Task: estimate the r²SCAN result for Co$_{2}$PrB$_{2}$C (I4/mmm, #139).
Answer: ε$_{2}$^inter(3 eV) 9.9 and ε$_{2}$^inter(5 eV) 5.6

Q: What does r²SCAN+rVV10 give for Bi$_{2}$InCa$_{2}$ (P6$_{3}$/mmc, #194)?
A: The ε$_{2}$^inter(0.5 eV) is 11, the ε$_{2}$^inter(0.75 eV) is 19, the ε$_{2}$^inter(1 eV) is 19, the ε$_{2}$^inter(1.25 eV) is 17, the ε$_{2}$^inter(1.5 eV) is 21 and the ε$_{2}$^inter(2 eV) is 15.

Q: What does r²SCAN give for Zr$_{3}$O$_{2}$ (R-3c, #167)?
A: The ε$_{2}$^inter(3 eV) is 13 and the ε$_{2}$^inter(5 eV) is 8.1.

Q: What does r²SCAN give for W$_{4}$SiB (P4/mcc, #124)?
A: The ε$_{2}$^inter(3 eV) is 15 and the ε$_{2}$^inter(5 eV) is 14.

Q: What does r²SCAN give for AlZrRh$_{2}$ (I4/mmm, #139)?
A: The ε$_{2}$^inter(0.5 eV) is 15, the ε$_{2}$^inter(0.75 eV) is 14, the ε$_{2}$^inter(1 eV) is 18, the ε$_{2}$^inter(1.25 eV) is 18, the ε$_{2}$^inter(1.5 eV) is 18 and the ε$_{2}$^inter(2 eV) is 20.

Task: estimate the r²SCAN result for Ir$_{2}$Rh$_{4}$Sc$_{2}$C (I4/mmm, #139).
Answer: ε$_{2}$^inter(3 eV) 18 and ε$_{2}$^inter(5 eV) 9.6

Task: estimate the r²SCAN result for RuMgY (P2$_{1}$/c, #14).
Answer: ε$_{2}$^inter(3 eV) 14 and ε$_{2}$^inter(5 eV) 5.1

Task: estimate the r²SCAN result for AgCu$_{3}$ (Cmcm, #63).
Answer: ε$_{2}$^inter(0.5 eV) 31, ε$_{2}$^inter(0.75 eV) 7.2, ε$_{2}$^inter(1 eV) 2.6, ε$_{2}$^inter(1.25 eV) 1.2, ε$_{2}$^inter(1.5 eV) 0.70 and ε$_{2}$^inter(2 eV) 5.8

Task: estimate the r²SCAN result for Zr2FeCo (P4/mmm).
Answer: ε$_{2}$^inter(0.5 eV) 22, ε$_{2}$^inter(0.75 eV) 17, ε$_{2}$^inter(1 eV) 15, ε$_{2}$^inter(1.25 eV) 16, ε$_{2}$^inter(1.5 eV) 19 and ε$_{2}$^inter(2 eV) 21

Task: estimate the r²SCAN result for Zn$_{3}$AgCa (I4mm, #107).
Answer: ε$_{2}$^inter(0.5 eV) 59, ε$_{2}$^inter(0.75 eV) 54, ε$_{2}$^inter(1 eV) 34, ε$_{2}$^inter(1.25 eV) 24, ε$_{2}$^inter(1.5 eV) 23 and ε$_{2}$^inter(2 eV) 10

Q: What does r²SCAN give for PdScSr (P4/nmm, #129)?
A: The ε$_{2}$^inter(0.5 eV) is 40, the ε$_{2}$^inter(0.75 eV) is 24, the ε$_{2}$^inter(1 eV) is 19, the ε$_{2}$^inter(1.25 eV) is 22, the ε$_{2}$^inter(1.5 eV) is 25 and the ε$_{2}$^inter(2 eV) is 12.

Q: What does r²SCAN give for ZnNb$_{4}$B (P4/mcc, #124)?
A: The ε$_{2}$^inter(0.5 eV) is 63, the ε$_{2}$^inter(0.75 eV) is 51, the ε$_{2}$^inter(1 eV) is 49, the ε$_{2}$^inter(1.25 eV) is 40, the ε$_{2}$^inter(1.5 eV) is 37 and the ε$_{2}$^inter(2 eV) is 28.